When SrCuIn2 (Cmcm) is calculated with r2SCAN (remark: metallic, and in good metals electrons carry most of the heat), the bulk-to-shear modulus ratio is 1.74, the speed of longitudinal sound waves is 3.56 km s⁻¹, the vt is 2.03 km s⁻¹, the average sound velocity is 2.26 km s⁻¹, the Debye temp. is 231 K and the minimum phonon thermal conductivity is 0.50 W/mK.
When CaAgAu2Zn2 (P-3m1) is calculated with r2SCAN (remark: metallic, and in good metals electrons carry most of the heat), the bulk-to-shear modulus ratio is 2.51, the speed of longitudinal sound waves is 3.39 km s⁻¹, the vt is 1.73 km s⁻¹, the average sound velocity is 1.94 km s⁻¹, the Debye temp. is 216 K and the minimum phonon thermal conductivity is 0.53 W/mK.
When ScNiC2 (Amm2) is calculated with r2SCAN (remark: metallic, and in good metals electrons carry most of the heat), the bulk-to-shear modulus ratio is 1.75, the speed of longitudinal sound waves is 8.01 km s⁻¹, the vt is 4.56 km s⁻¹, the average sound velocity is 5.07 km s⁻¹, the Debye temp. is 688 K and the minimum phonon thermal conductivity is 2.0 W/mK.
When Ho2In (P6_3/mmc) is calculated with r2SCAN (remark: metallic, and in good metals electrons carry most of the heat), the bulk-to-shear modulus ratio is 1.90, the speed of longitudinal sound waves is 3.36 km s⁻¹, the vt is 1.87 km s⁻¹, the average sound velocity is 2.08 km s⁻¹, the Debye temp. is 205 K and the minimum phonon thermal conductivity is 0.43 W/mK.
When Au8Ge (I4/mmm) is calculated with r2SCAN (remark: metallic, and in good metals electrons carry most of the heat), the bulk-to-shear modulus ratio is 14.8, the speed of longitudinal sound waves is 2.97 km s⁻¹, the vt is 0.74 km s⁻¹, the average sound velocity is 0.85 km s⁻¹, the Debye temp. is 97 K and the minimum phonon thermal conductivity is 0.37 W/mK.
We ran r2SCAN on Cu5Au6Ga (P2/m) (remark: metallic, and in good metals electrons carry most of the heat) and found that its bulk-to-shear modulus ratio is 5.88, its speed of longitudinal sound waves is 3.57 km s⁻¹, its vt is 1.33 km s⁻¹, its average sound velocity is 1.51 km s⁻¹, its Debye temp. is 183 K and its minimum phonon thermal conductivity is 0.57 W/mK.
We ran r2SCAN on CuMg14AlO16 (P4/mmm) and found that its bulk-to-shear modulus ratio is 1.38, its speed of longitudinal sound waves is 9.25 km s⁻¹, its vt is 5.61 km s⁻¹, its average sound velocity is 6.20 km s⁻¹, its Debye temp. is 878 K and its minimum phonon thermal conductivity is 2.6 W/mK.
We ran r2SCAN on IrPdZnAl (P4mm) (remark: metallic, and in good metals electrons carry most of the heat) and found that its bulk-to-shear modulus ratio is 2.38, its speed of longitudinal sound waves is 5.13 km s⁻¹, its vt is 2.66 km s⁻¹, its average sound velocity is 2.98 km s⁻¹, its Debye temp. is 371 K and its minimum phonon thermal conductivity is 1.0 W/mK.
When SrCa2In2Ge (Cmcm) is calculated with r2SCAN (remark: metallic, and in good metals electrons carry most of the heat), the bulk-to-shear modulus ratio is 1.44, the speed of longitudinal sound waves is 4.10 km s⁻¹, the vt is 2.46 km s⁻¹, the average sound velocity is 2.72 km s⁻¹, the Debye temp. is 259 K and the minimum phonon thermal conductivity is 0.51 W/mK.
We ran r²SCAN+rVV10 on C13H19NO4 (P2_1) and found that its bulk-to-shear modulus ratio is 1.87, its speed of longitudinal sound waves is 4.32 km s⁻¹, its vt is 2.41 km s⁻¹, its average sound velocity is 2.68 km s⁻¹, its Debye temp. is 401 K and its minimum phonon thermal conductivity is 1.3 W/mK.
We ran r2SCAN on Ti3Mn4P4 (Immm) (remark: metallic, and in good metals electrons carry most of the heat) and found that its bulk-to-shear modulus ratio is 1.35, its speed of longitudinal sound waves is 6.71 km s⁻¹, its vt is 4.09 km s⁻¹, its average sound velocity is 4.52 km s⁻¹, its Debye temp. is 571 K and its minimum phonon thermal conductivity is 1.5 W/mK.
When HfPd6Al5 (Immm) is calculated with r2SCAN (remark: metallic, and in good metals electrons carry most of the heat), the bulk-to-shear modulus ratio is 3.45, the speed of longitudinal sound waves is 5.14 km s⁻¹, the vt is 2.35 km s⁻¹, the average sound velocity is 2.65 km s⁻¹, the Debye temp. is 320 K and the minimum phonon thermal conductivity is 0.90 W/mK.
When La2YRhPd2Sn3 (Amm2) is calculated with r2SCAN (remark: metallic, and in good metals electrons carry most of the heat), the bulk-to-shear modulus ratio is 2.29, the speed of longitudinal sound waves is 4.27 km s⁻¹, the vt is 2.24 km s⁻¹, the average sound velocity is 2.51 km s⁻¹, the Debye temp. is 263 K and the minimum phonon thermal conductivity is 0.60 W/mK.
We ran r2SCAN on Mg5HfPt6 (Cmmm) (remark: metallic, and in good metals electrons carry most of the heat) and found that its bulk-to-shear modulus ratio is 2.30, its speed of longitudinal sound waves is 4.22 km s⁻¹, its vt is 2.21 km s⁻¹, its average sound velocity is 2.48 km s⁻¹, its Debye temp. is 293 K and its minimum phonon thermal conductivity is 0.76 W/mK.
When sodium hydroxide (NaOH) (P2_1/m) is calculated with r²SCAN+rVV10, the bulk-to-shear modulus ratio is 1.71, the speed of longitudinal sound waves is 5.27 km s⁻¹, the vt is 3.02 km s⁻¹, the average sound velocity is 3.36 km s⁻¹, the Debye temp. is 468 K and the minimum phonon thermal conductivity is 1.4 W/mK.
When wolframite-type GaTaO4 (P2/c) is calculated with r2SCAN, the bulk-to-shear modulus ratio is 2.35, the speed of longitudinal sound waves is 6.54 km s⁻¹, the vt is 3.41 km s⁻¹, the average sound velocity is 3.81 km s⁻¹, the Debye temp. is 517 K and the minimum phonon thermal conductivity is 1.5 W/mK.